Relaxed structures from a DFT study of atomic Cl adsorbed on Si-terminated C54-TiSi2(111) precovered with 15.4 F per nm²

They can include metastable forms and reference structures, such as a clean host or a free molecule. Learned potentials proposed many of the starting structures, and made any amorphous part.

A slab (ClF21Si48Ti24), relaxed in rev-vdW-DF2 with the first 30 atoms held:
94
Lattice="11.8869 0 0 -3.2621 11.4608 0 0 0 22.5" pbc="T T F"
Si 0.07 2.651 6
Si 6.014 2.651 6
Si 2.945 6.471 6
Si 8.889 6.471 6
Si -0.123 10.292 6
Si 5.82 10.292 6
Si 3.042 1.896 6.934
Si 8.986 1.896 6.934
Si -0.026 5.716 6.934
Si 5.917 5.716 6.934
Si 2.849 9.536 6.934
Si 8.792 9.536 6.934
Ti 5.072 0.384 7.256
Ti 11.016 0.384 7.256
Ti 2.004 4.204 7.256
Ti 7.947 4.204 7.256
Ti -1.065 8.024 7.256
Ti 4.879 8.024 7.256
Ti -0.968 3.448 8.19
Ti 4.975 3.448 8.19
Ti 1.907 7.269 8.19
Ti 7.85 7.269 8.19
Ti -1.162 11.089 8.19
Ti 4.782 11.089 8.19
Si 1.062 1.936 8.512
Si 7.005 1.936 8.512
Si 3.937 5.757 8.512
Si 9.88 5.757 8.512
Si 0.868 9.577 8.512
Si 6.812 9.577 8.512
Si 3.981 1.215 9.405
Si 9.931 1.202 9.431
Si 0.926 5.036 9.414
Si 6.892 5.022 9.442
Si -2.133 8.837 9.403
Si 3.795 8.789 9.398
Si 2.872 3.488 9.631
Si 2.627 11.143 9.612
Si 8.842 3.457 9.651
Si -0.192 7.268 9.696
Si 5.786 7.282 9.726
Si 8.635 11.106 9.671
Si 0.057 2.684 10.713
Si 5.994 2.675 10.749
Si 2.924 6.472 10.687
Si 8.86 6.516 10.734
Si -0.186 10.281 10.691
Si 5.839 10.348 10.701
Ti 1.974 1.091 10.959
Ti 7.941 1.125 11.044
Ti -1.051 4.966 10.963
Ti 1.78 8.73 10.957
Ti 7.769 8.819 10.989
Ti 4.932 4.984 11.062
Si 3.659 10.267 11.635
Si 3.83 2.651 11.79
Ti 4.886 0.314 11.945
Si 9.894 2.717 11.869
Ti 1.898 4.211 11.886
Ti 7.923 4.212 11.902
Ti 10.904 0.379 11.95
Si 0.903 6.502 12.001
Ti -1.199 7.971 11.988
Ti 4.693 7.957 11.973
Si -2.183 10.339 12.002
Si 6.928 6.59 12.207
F 7.78 1.167 13.241
Si 1.446 1.601 13.368
Si 7.06 9.338 13.384
F -1.566 9.573 13.423
F 4.937 4.832 13.495
Si 1.642 9.135 13.511
F 3.807 6.991 13.649
F 6.708 10.981 13.645
F 1.268 3.243 13.725
Si 3.356 5.345 13.664
F 9.814 7.002 13.671
F 0.894 10.657 13.652
F -0.115 1.211 13.846
F 5.548 1.198 13.818
F 7.244 3.377 13.76
Si 9.442 5.338 13.752
F 5.49 8.87 13.772
F -0.893 4.832 13.857
F 6.936 6.635 13.871
F 2.951 9.506 14.401
Si 6.861 1.946 14.529
F 2.29 1.126 14.64
F 7.85 9.056 14.738
Cl 0.594 7.971 14.899
F 3.071 5.153 15.22
F 8.942 5.194 15.261
F 7.852 1.267 15.565
F 5.917 2.69 15.591

A slab (ClF21Si48Ti24), relaxed in rev-vdW-DF2 with the first 30 atoms held:
94
Lattice="11.8869 0 0 -3.2621 11.4608 0 0 0 22.5" pbc="T T F"
Si 0.07 2.651 6
Si 6.014 2.651 6
Si 2.945 6.471 6
Si 8.889 6.471 6
Si -0.123 10.292 6
Si 5.82 10.292 6
Si 3.042 1.896 6.934
Si 8.986 1.896 6.934
Si -0.026 5.716 6.934
Si 5.917 5.716 6.934
Si 2.849 9.536 6.934
Si 8.792 9.536 6.934
Ti 5.072 0.384 7.256
Ti 11.016 0.384 7.256
Ti 2.004 4.204 7.256
Ti 7.947 4.204 7.256
Ti -1.065 8.024 7.256
Ti 4.879 8.024 7.256
Ti -0.968 3.448 8.19
Ti 4.975 3.448 8.19
Ti 1.907 7.269 8.19
Ti 7.85 7.269 8.19
Ti -1.162 11.089 8.19
Ti 4.782 11.089 8.19
Si 1.062 1.936 8.512
Si 7.005 1.936 8.512
Si 3.937 5.757 8.512
Si 9.88 5.757 8.512
Si 0.868 9.577 8.512
Si 6.812 9.577 8.512
Si 3.988 1.222 9.41
Si 9.937 1.183 9.419
Si 0.934 5.038 9.406
Si 6.886 5.026 9.441
Si -2.139 8.829 9.41
Si 3.802 8.789 9.403
Si 8.811 3.462 9.615
Si 2.622 11.145 9.604
Si 2.895 3.47 9.671
Si -0.196 7.263 9.707
Si 5.811 7.272 9.724
Si 8.65 11.114 9.679
Si 2.888 6.523 10.619
Si 0.106 2.714 10.705
Si -0.207 10.294 10.692
Si 5.859 10.33 10.7
Si 5.928 2.648 10.78
Si 8.816 6.465 10.769
Ti 2.023 1.132 11.002
Ti 7.939 1.112 11.001
Ti -1.012 4.988 10.995
Ti 4.864 5.006 11.007
Ti 1.763 8.764 10.962
Ti 7.768 8.776 11.004
Si 3.667 10.255 11.605
Si 9.886 2.729 11.738
Ti 10.903 0.392 11.947
Ti 1.903 4.242 11.884
Ti 7.861 4.157 11.88
Ti 4.73 7.966 11.935
Ti 4.898 0.274 11.958
Ti -1.23 7.957 11.993
Si -2.194 10.354 12.015
Si 3.915 2.682 12.082
Si 0.971 6.549 12.061
Si 6.816 6.442 12.296
F 8.004 1.111 13.133
Si 3.593 5.621 13.262
Si 1.418 1.656 13.401
Si 7.095 9.305 13.404
F -1.608 9.553 13.43
Si 1.567 9.179 13.538
F -0.93 4.807 13.561
F 3.658 7.278 13.625
F 0.776 10.68 13.65
F 4.206 2.647 13.703
Si 9.371 5.286 13.685
F 9.759 6.949 13.66
F 6.858 10.966 13.685
F -0.218 1.458 13.751
F 7.187 3.221 13.755
F 1.42 3.321 13.762
F 5.498 8.933 13.758
F 5.881 0.789 13.872
F 6.818 6.568 13.957
Si 7.074 1.745 14.523
F 2.84 9.569 14.459
F 2.05 1.046 14.73
F 4.015 5.132 14.724
F 7.848 8.958 14.764
Cl 0.504 7.983 14.895
F 9.076 5.064 15.236
F 8.275 1.232 15.428
F 6.144 2.293 15.699

A slab (F21Si48Ti24), relaxed in rev-vdW-DF2 with the first 30 atoms held:
93
Lattice="11.8869 0 0 -3.2621 11.4608 0 0 0 22.5" pbc="T T F"
Si 0.07 2.651 6
Si 6.014 2.651 6
Si 2.945 6.471 6
Si 8.889 6.471 6
Si -0.123 10.292 6
Si 5.82 10.292 6
Si 3.042 1.896 6.934
Si 8.986 1.896 6.934
Si -0.026 5.716 6.934
Si 5.917 5.716 6.934
Si 2.849 9.536 6.934
Si 8.792 9.536 6.934
Ti 5.072 0.384 7.256
Ti 11.016 0.384 7.256
Ti 2.004 4.204 7.256
Ti 7.947 4.204 7.256
Ti -1.065 8.024 7.256
Ti 4.879 8.024 7.256
Ti -0.968 3.448 8.19
Ti 4.975 3.448 8.19
Ti 1.907 7.269 8.19
Ti 7.85 7.269 8.19
Ti -1.162 11.089 8.19
Ti 4.782 11.089 8.19
Si 1.062 1.936 8.512
Si 7.005 1.936 8.512
Si 3.937 5.757 8.512
Si 9.88 5.757 8.512
Si 0.868 9.577 8.512
Si 6.812 9.577 8.512
Si 4.024 1.18 9.426
Si 9.914 1.188 9.443
Si 0.929 5.04 9.413
Si 6.893 5.027 9.44
Si -2.127 8.832 9.408
Si 3.818 8.837 9.407
Si 2.857 3.479 9.618
Si 8.843 3.465 9.651
Si -0.181 7.264 9.69
Si 5.774 7.282 9.717
Si 2.708 11.079 9.694
Si 8.632 11.102 9.675
Si 0.058 2.68 10.71
Si 6.008 2.688 10.741
Si 2.909 6.47 10.682
Si 8.86 6.532 10.739
Si -0.167 10.306 10.692
Si 5.746 10.311 10.72
Ti 1.765 8.724 10.898
Ti 1.971 1.094 10.957
Ti -1.059 4.963 10.952
Ti 7.761 8.84 10.994
Ti 7.924 1.116 11.09
Ti 4.934 4.99 11.061
Si 3.825 2.663 11.743
Ti 10.896 0.357 11.949
Si 9.894 2.696 11.855
Ti 1.89 4.214 11.891
Ti 7.954 4.234 11.908
Ti 4.939 0.356 11.951
Si 0.901 6.491 12.029
Ti -1.175 7.976 11.959
Ti 4.685 7.972 11.966
Si -2.166 10.33 12.011
Si 3.621 10.26 11.953
Si 6.928 6.621 12.196
F 7.751 1.28 13.306
Si 1.557 9.24 13.251
Si 1.446 1.587 13.366
Si 7.064 9.337 13.396
F -1.485 9.548 13.423
F 4.934 4.852 13.472
F 3.81 7.009 13.638
F 1.309 3.229 13.734
Si 3.354 5.367 13.653
F -1.921 6.998 13.704
F 0.926 10.713 13.735
F 6.693 10.976 13.659
F -0.124 1.222 13.835
F 5.487 1.361 13.819
F 7.255 3.49 13.788
Si 9.54 5.342 13.776
F 5.526 8.828 13.841
F -0.828 4.775 13.945
F 7.03 6.599 13.857
F 2.27 1.088 14.642
Si 6.804 2.075 14.555
F 1.854 8.641 14.702
F 7.906 9.069 14.724
F 3.08 5.173 15.21
F 8.979 5.22 15.266
F 7.706 1.332 15.63
F 5.864 2.867 15.587
